{"compound": "Sr2HfTiO6", "space_group": "Amm2", "system": "+2% biaxial strain in the (001) plane", "method": "SevenNet-0 (machine-learned potential)", "energy relative to the unstrained cell [meV/atom]": 9.595, "mean in-plane stress, positive in tension [GPa]": 5.575}